First-principles data

When Sr2RhAg in P4/mmm is calculated with DFT (r2SCAN), the absorption of a small sphere in water (400 to 700 nm) is 33 μm²/μm³ and the absorption of a small sphere in water (700 to 1350 nm) is 5.6 μm²/μm³.
We ran DFT (r2SCAN) on Ba₂Pt₃AuSn₄ in P4̄m2 and found that its absorption of a small sphere in water (400 to 700 nm) is 29 μm²/μm³ and its absorption of a small sphere in water (700 to 1350 nm) is 5.4 μm²/μm³.
We ran DFT (r2SCAN) on Ba₂CuGa₂ in C2/m and found that its absorption of a small sphere in water (400 to 700 nm) is 19 μm²/μm³ and its absorption of a small sphere in water (700 to 1350 nm) is 7.0 μm²/μm³.
We ran DFT (r2SCAN) on La₃Pt₈Ag in R3m and found that its absorption of a small sphere in water (400 to 700 nm) is 14 μm²/μm³ and its absorption of a small sphere in water (700 to 1350 nm) is 4.6 μm²/μm³.
We ran DFT (r2SCAN) on RhSb₂ in Pnnm and found that its absorption of a small sphere in water (400 to 700 nm) is 6.5 μm²/μm³ and its absorption of a small sphere in water (700 to 1350 nm) is 4.1 μm²/μm³.
When Y₂Ir₅InSi₂ in P4/mbm is calculated with DFT (r2SCAN), the absorption of a small sphere in water (400 to 700 nm) is 18 μm²/μm³ and the absorption of a small sphere in water (700 to 1350 nm) is 3.7 μm²/μm³.
We ran DFT (r2SCAN) on Cu₂PtSn in Pmmn and found that its absorption of a small sphere in water (400 to 700 nm) is 20 μm²/μm³ and its absorption of a small sphere in water (700 to 1350 nm) is 4.9 μm²/μm³.
We ran r²SCAN+rVV10 on SnIrSe3 in P21/m and found that its absorption of a small sphere in water (400 to 700 nm) is 11 μm²/μm³ and its absorption of a small sphere in water (700 to 1350 nm) is 3.4 μm²/μm³.
When VNiRuRh in Pmmm is calculated with DFT (r2SCAN), the absorption of a small sphere in water (400 to 700 nm) is 6.4 μm²/μm³ and the absorption of a small sphere in water (700 to 1350 nm) is 2.0 μm²/μm³.
We ran DFT (r2SCAN) on ordered ScTe₀.₅Se₀.₅ in R3̄m and found that its absorption of a small sphere in water (400 to 700 nm) is 23 μm²/μm³ and its absorption of a small sphere in water (700 to 1350 nm) is 11 μm²/μm³.
We ran DFT (r2SCAN) on Nb4Mn3Ru in Pmmm and found that its absorption of a small sphere in water (400 to 700 nm) is 7.2 μm²/μm³ and its absorption of a small sphere in water (700 to 1350 nm) is 2.9 μm²/μm³.
When NiPt in P6̄m2 is calculated with DFT (r2SCAN), the absorption of a small sphere in water (400 to 700 nm) is 14 μm²/μm³ and the absorption of a small sphere in water (700 to 1350 nm) is 3.1 μm²/μm³.
When Nb2InB in P63/mmc is calculated with DFT (r2SCAN), the absorption of a small sphere in water (400 to 700 nm) is 9.5 μm²/μm³ and the absorption of a small sphere in water (700 to 1350 nm) is 5.1 μm²/μm³.
When Ba2In4GaGe3 in P-4m2 is calculated with DFT (r2SCAN), the absorption of a small sphere in water (400 to 700 nm) is 13 μm²/μm³ and the absorption of a small sphere in water (700 to 1350 nm) is 4.6 μm²/μm³.
When MgAuBi in F4̄3m is calculated with r²SCAN+rVV10, the absorption of a small sphere in water (400 to 700 nm) is 9.4 μm²/μm³ and the absorption of a small sphere in water (700 to 1350 nm) is 6.9 μm²/μm³.
We ran DFT (r2SCAN) on YAu₂GaAl in P4/nmm and found that its absorption of a small sphere in water (400 to 700 nm) is 21 μm²/μm³ and its absorption of a small sphere in water (700 to 1350 nm) is 5.4 μm²/μm³.
When BaEuPBr in R3m is calculated with r²SCAN+rVV10, the absorption of a small sphere in water (400 to 700 nm) is 8.3 μm²/μm³ and the absorption of a small sphere in water (700 to 1350 nm) is 2.8 μm²/μm³.
We ran DFT (r2SCAN) on MnCo₃ in P4/mmm and found that its absorption of a small sphere in water (400 to 700 nm) is 14 μm²/μm³ and its absorption of a small sphere in water (700 to 1350 nm) is 4.9 μm²/μm³.
We ran DFT (r2SCAN) on Fe₂Si₃ in P3̄m1 and found that its absorption of a small sphere in water (400 to 700 nm) is 17 μm²/μm³ and its absorption of a small sphere in water (700 to 1350 nm) is 8.5 μm²/μm³.
When YZn₈ in I4/mmm is calculated with DFT (r2SCAN), the absorption of a small sphere in water (400 to 700 nm) is 9.7 μm²/μm³ and the absorption of a small sphere in water (700 to 1350 nm) is 2.2 μm²/μm³.
We ran DFT (r2SCAN) on La₂Pd₄CuZn₃ in P4̄m2 and found that its absorption of a small sphere in water (400 to 700 nm) is 21 μm²/μm³ and its absorption of a small sphere in water (700 to 1350 nm) is 5.3 μm²/μm³.
When Ca3Mg2Al4 in C2/m is calculated with DFT (r2SCAN), the absorption of a small sphere in water (400 to 700 nm) is 15 μm²/μm³ and the absorption of a small sphere in water (700 to 1350 nm) is 3.3 μm²/μm³.
When InZrS2 in R-3m is calculated with r²SCAN+rVV10, the absorption of a small sphere in water (400 to 700 nm) is 27 μm²/μm³ and the absorption of a small sphere in water (700 to 1350 nm) is 6.9 μm²/μm³.
We ran DFT (r2SCAN) on Ta₅W in P4/mmm and found that its absorption of a small sphere in water (400 to 700 nm) is 15 μm²/μm³ and its absorption of a small sphere in water (700 to 1350 nm) is 5.7 μm²/μm³.
When CaYPt in C2/m is calculated with DFT (r2SCAN), the absorption of a small sphere in water (400 to 700 nm) is 31 μm²/μm³ and the absorption of a small sphere in water (700 to 1350 nm) is 7.2 μm²/μm³.
We ran DFT (r2SCAN) on Mg₂NiGe₂ in C2/m and found that its absorption of a small sphere in water (400 to 700 nm) is 12 μm²/μm³ and its absorption of a small sphere in water (700 to 1350 nm) is 7.0 μm²/μm³.
When Sc₂Nb₃Ge₃ in Amm2 is calculated with DFT (r2SCAN), the absorption of a small sphere in water (400 to 700 nm) is 14 μm²/μm³ and the absorption of a small sphere in water (700 to 1350 nm) is 4.6 μm²/μm³.
We ran DFT (r2SCAN) on Y₃Pt₂Au in P4/mmm and found that its absorption of a small sphere in water (400 to 700 nm) is 30 μm²/μm³ and its absorption of a small sphere in water (700 to 1350 nm) is 7.4 μm²/μm³.
When Sr₆In₅Sn in Cmmm is calculated with DFT (r2SCAN), the absorption of a small sphere in water (400 to 700 nm) is 28 μm²/μm³ and the absorption of a small sphere in water (700 to 1350 nm) is 6.2 μm²/μm³.
When Pd₇AgGa₂ in I4/mmm is calculated with DFT (r2SCAN), the absorption of a small sphere in water (400 to 700 nm) is 19 μm²/μm³ and the absorption of a small sphere in water (700 to 1350 nm) is 5.4 μm²/μm³.
We ran DFT (r2SCAN) on Y₂Ni₄CuSb₃ in P4̄m2 and found that its absorption of a small sphere in water (400 to 700 nm) is 19 μm²/μm³ and its absorption of a small sphere in water (700 to 1350 nm) is 7.5 μm²/μm³.
When Zr₄RhCu in Cmmm is calculated with DFT (r2SCAN), the absorption of a small sphere in water (400 to 700 nm) is 14 μm²/μm³ and the absorption of a small sphere in water (700 to 1350 nm) is 3.8 μm²/μm³.